Simulation summary

PET-OMAD-S (machine-learned potential) run on B4PAsBi2 [R3m, no. 160] finished: mean atomic volume = 16 A^3/atom
PET-MAD-S 1.6 (machine-learned potential) run on CaIrP [P213] finished: mean atomic volume = 20 A^3/atom
SevenNet-l3i5 (machine-learned potential) run on Au3Ag8 [C2/m, no. 12] finished: mean atomic volume = 18 A^3/atom
PBEsol run on Ni4Cu5 [I4/mmm, no. 139] finished: mean atomic volume = 11 A^3/atom
r2SCAN+D3(BJ)+SOC run on CaTiIr2Ge [I-4m2, no. 119] finished: mean atomic volume = 18 A^3/atom
PBEsol run on ordered ZnS0.25Se0.25Te0.5 [P-4m2, no. 115] finished: mean atomic volume = 24 A^3/atom
PBEsol run on Pt4Zn3Al [Fmmm] finished: mean atomic volume = 14 A^3/atom
MACE-MPA-0 (machine-learned potential) run on Li2MgZrSe4 [P2/m, no. 10] finished: mean atomic volume = 21 A^3/atom